Simulation summary

single H atom inserted into amorphous Ti42C17N41, in one cell, at the most stable site, with nearby atoms N 1.02, C 2.06, N 2.11 Å away, without zero-point energy
functional: DFT (r2SCAN)
remark: not checked against measurements; a learned potential made the glass
ΔE_sol per atom from H2(g) at the lowest-energy site: -0.41 eV

single N atom inserted into amorphous W36Si14N50, in one cell, at the most stable site, with nearby atoms Si 1.77, W 2.09, W 2.29, W 2.32 Å away, without zero-point energy
functional: RPBE on rescaled r²SCAN geometries
remark: not checked against measurements; a learned potential made the glass
ΔE_sol per atom from N2(g) at the lowest-energy site: -1.22 eV

an extra H atom in amorphous Cu60Zr40, in one cell, at the most stable site, with nearby atoms Zr 2.03, Zr 2.05, Zr 2.10, Zr 2.10 Å away, without zero-point energy
functional: RPBE on rescaled r²SCAN geometries
remark: the same calculation in r2SCAN missed its lab check on diffusion barriers; a learned potential made the glass
ΔE_sol per atom from H2(g) at the lowest-energy site: -0.65 eV

single N atom inserted into amorphous Ta50C25N25, one cell, deepest site, nearby atoms: Ta (2.02, 2.06, 2.12, 2.27, 2.58 Å), ZPE omitted
functional: PBEsol on rescaled r²SCAN geometries
remark: not checked against measurements; a cell of the glass isn't fully settled; a most stable site has a host atom moved to another place, and a lower one may have been missed; a learned potential made the glass
ΔE_sol per atom from N2(g) at the lowest-energy site: -2.36 eV